When the gas-phase dissociation Si(nPr)Cl2⁻ → Si(nPr)Cl⁻ + Cl is calculated with ωB97M-V//ωB97X-D3(BJ) (remark: not checked against measurements), the D(0 K) is 4.78 eV.
We ran ωB97M-V//ωB97X-D3(BJ) on the gas-phase dissociation HfCp2F⁺ → HfCp2⁺ + F (remark: not checked against measurements) and found that its D(0 K) is 6.33 eV.
We ran ωB97M-V//ωB97X-D3(BJ) on the gas-phase dissociation TiHCl2⁻ → TiHCl⁻ + Cl (remark: not checked against measurements; a ground state's spin is unsure) and found that its D(0 K) is 5.56 eV.
When the gas-phase dissociation BCl2(OtBu)⁺ → BCl(OtBu)⁺ + Cl is calculated with ωB97M-V//ωB97X-D3(BJ) (remark: not checked against measurements), the D(0 K) is 0.98 eV.